Simulation summary

formula; symmetry; system; functional; WF [eV]
AuCuNi2Sn4 (10-10); P-3m1, no. 164; 10.5 Å film; HSE06; 4.44